Simulation summary

Formula, Space group, System, Functional, Remark, Result
NiPtCo, Imm2, -, SevenNet-l3i5 (machine-learned potential), -, bulk elastic modulus 232 GPa
MoSSe, P-6m2, "neutral sulfur vacancy, 24-atom cell, μi = μi(pure element)", optB88-vdW, doubtful: it includes the strain energy of another functional's geometry, formation energy 3.33 eV
RuGeO4, Cmmm, "(010) surface, 12.7 Å film", PBEsol, -, mean nearest-neighbor separation 1.885 angstrom; slab thickness between the outermost nuclei 12.06 angstrom; shortest interatomic distance d_min 1.829 angstrom
FeB-type YNi, Pnma, "(010) surface, 4.1 Å film", PBEsol, doubtful, WF 3.22 eV
Al3Ag, R-3m, "(010) slab, 4.3 Å thick layer", r2SCAN, -, theoretical energy gap 0.00 eV
TaC, -, "(001) film, about 13 Å thick", PW91, -, density of states within about 0.2 eV of the Fermi energy 0.279 states/eV per atom
monoclinic HfO2, P2_1/c, "(010) slab, 10.3 Å thick layer", PBEsol, -, mean nearest-neighbor separation 2.014 angstrom; slab thickness between the outermost nuclei 9.299 angstrom; shortest interatomic distance d_min 1.898 angstrom
Ru4GeSi3, R3, "indium replacing germanium, sublattice concentration 1/4", PBE, -, theoretical highest occupied to lowest unoccupied eigenvalue gap 0.000 eV